Simulation summary

[the bands' velocities (r2SCAN, with PBEsol's spin-orbit correction)] Rh3Sn4 (C2/m): plasma energy in r2SCAN, with any correction for spin-orbit coupling = 4.64 eV
[the bands' velocities (r2SCAN, with PBEsol's spin-orbit correction)] Sc3HfN4 (Pm-3m): plasma energy in r2SCAN, with any correction for spin-orbit coupling = 5.06 eV
[the bands' velocities (r2SCAN, with PBEsol's spin-orbit correction)] HfCuGe2 (P4/nmm): plasma energy in r2SCAN, with any correction for spin-orbit coupling = 4.82 eV
[the bands' velocities (r2SCAN, with PBEsol's spin-orbit correction)] Zr2SiAsPo2 (P-4m2): plasma energy in r2SCAN, with any correction for spin-orbit coupling = 3.49 eV
[the bands' velocities (r2SCAN, with PBEsol's spin-orbit correction)] Pt8Zn (I4/mmm): plasma energy in r2SCAN, with any correction for spin-orbit coupling = 5.03 eV
[the bands' velocities (r2SCAN, with PBEsol's spin-orbit correction)] Hf3Al4C6 (R-3m): plasma energy in r2SCAN, with any correction for spin-orbit coupling = 2.62 eV
[the bands' velocities (r2SCAN, with PBEsol's spin-orbit correction)] In4As3Te (I-42m): plasma energy in r2SCAN, with any correction for spin-orbit coupling = 3.51 eV
[the bands' velocities (r2SCAN, with PBEsol's spin-orbit correction)] HfZr2C (R-3m): plasma energy in r2SCAN, with any correction for spin-orbit coupling = 3.26 eV
[the bands' velocities (r2SCAN, with PBEsol's spin-orbit correction)] Ti2Ta2C3 (R-3m), spin-orbit: if heavy: plasma energy in r2SCAN, with any correction for spin-orbit coupling = 3.55 eV
[the bands' velocities (r2SCAN, with PBEsol's spin-orbit correction)] ZrTa3C4 (R-3m), spin-orbit: if heavy: plasma energy in r2SCAN, with any correction for spin-orbit coupling = 6.21 eV
[the bands' velocities (r2SCAN, with PBEsol's spin-orbit correction)] ZrW2 (Fd-3m): plasma energy in r2SCAN, with any correction for spin-orbit coupling = 4.49 eV
[the bands' velocities (r2SCAN, with PBEsol's spin-orbit correction)] Sc2TaC2 (P-3m1), spin-orbit: if heavy: plasma energy in r2SCAN, with any correction for spin-orbit coupling = 4.00 eV
[the bands' velocities (r2SCAN, with PBEsol's spin-orbit correction)] SrPtCd (Pnma): plasma energy in r2SCAN, with any correction for spin-orbit coupling = 3.71 eV
[the bands' velocities (r2SCAN, with PBEsol's spin-orbit correction)] Sc5Si2Bi2 (Cmce): plasma energy in r2SCAN, with any correction for spin-orbit coupling = 1.69 eV
[the bands' velocities (r2SCAN, with PBEsol's spin-orbit correction)] CsCl-type IrAl: plasma energy in r2SCAN, with any correction for spin-orbit coupling = 3.97 eV
[the bands' velocities (r2SCAN, with PBEsol's spin-orbit correction)] LuB2C2 (P4/mbm): plasma energy in r2SCAN, with any correction for spin-orbit coupling = 5.28 eV
[the bands' velocities (r2SCAN, with PBEsol's spin-orbit correction)] rock-salt InTe, spin-orbit: if heavy: plasma energy in r2SCAN, with any correction for spin-orbit coupling = 6.57 eV
[the bands' velocities (r2SCAN, with PBEsol's spin-orbit correction)] Ti4Hg2ON (P-3m1): plasma energy in r2SCAN, with any correction for spin-orbit coupling = 3.26 eV
[the bands' velocities (r2SCAN, with PBEsol's spin-orbit correction)] Sc3Ir3Ge2B (P-62m): plasma energy in r2SCAN, with any correction for spin-orbit coupling = 4.78 eV
[the bands' velocities (r2SCAN, with PBEsol's spin-orbit correction)] Hf3N (P6322): plasma energy in r2SCAN, with any correction for spin-orbit coupling = 2.01 eV
[the bands' velocities (r2SCAN, with PBEsol's spin-orbit correction)] Ca2NiRhSn2 (Pmc21): plasma energy in r2SCAN, with any correction for spin-orbit coupling = 3.08 eV
[the bands' velocities (r2SCAN, with PBEsol's spin-orbit correction)] W (Im-3m): plasma energy in r2SCAN, with any correction for spin-orbit coupling = 6.77 eV
[the bands' velocities (r2SCAN, with PBEsol's spin-orbit correction)] Hf2Zr2C3 (C2/m): plasma energy in r2SCAN, with any correction for spin-orbit coupling = 3.67 eV
[the bands' velocities (r2SCAN, with PBEsol's spin-orbit correction)] Hf2ReAg (P4/mmm): plasma energy in r2SCAN, with any correction for spin-orbit coupling = 4.26 eV